compound, space group, functional, result, expt.
ZrTe2Se, P21/m, r2SCAN+rVV10, hyperbolic bandwidth 0.00 eV; CIELAB chroma C*_ab 3; lightness L* 72; color coordinate a* 0.00; yellowness (b*) 3; solar-weighted absorptance of a planar surface 57 %, -
La4AsO4I, P4/mmm, r2SCAN+rVV10, ΔH_f -3.14 eV/atom, -
K2TlAsS3, P213, r2SCAN+rVV10, ΔH_f -0.87 eV/atom, -
lithium tantalum hydride LiTaH4, I4_1/amd, r2SCAN, frequency of the highest optical mode at q = 0 neglecting LO–TO splitting 1760 cm^-1; wavenumber of the softest optical phonon 124 cm^-1; vibrational frequency of hydrogen moving in phase with its own copies 1227 cm^-1, -
Ti2SeS2, P-1, r2SCAN, maximum local moment m_max 0.49 μ_B; magnetisation μ_0M 0.00 T; absolute value of the spin polarization at E_F 0.0 %; energy gain of the FM state over the most stable alternative spin configuration -11 meV per magnetic atom, -
thallium aluminum fluoride TlAlF4, P4/mmm, the Bethe-Salpeter equation (on r2SCAN's bands), BSE binding energy of the lowest singlet exciton 1.083 eV; energy of the first bright exciton relative to the lowest singlet exciton 0.000 meV; first bright exciton's total oscillator strength 8.05 per nm³; lowest bright exciton oscillator strength for optimally polarised light 12.1 per nm³; singlet–triplet exchange splitting of the lowest exciton 631.8 meV, -
magnesium bismuth iodide Mg2BiI, P-3m1, r2SCAN+rVV10, volumetric mass density 5.18 g cm⁻³; energy relative to competing phases 49 meV per atom; cohesive energy per atom 2.51 eV/atom, -
BN, P6_3/mmc, HSE06, calculated E_g 4.84 eV, "band gap = 5.95 eV (hexagonal, single crystal, direct, estimated from experiment)"
TiNiH, P4/mmm, r2SCAN, ΔH_f -0.36 eV/atom, -
calcium iron oxide CaFeO2, P-42_1m, HSE06, maximum local moment m_max 3.36 μ_B; magnetisation μ_0M 0.00 T; energy gain of the FM state over the most stable alternative spin configuration -217 meV per magnetic atom, -
KNaS2O3, P-3m1, HSE06, calculated E_g 4.50 eV, -
lithium tantalum manganese arsenide LiTaMnAs, F-43m, r2SCAN, calculated E_g (direct) 1.19 eV, -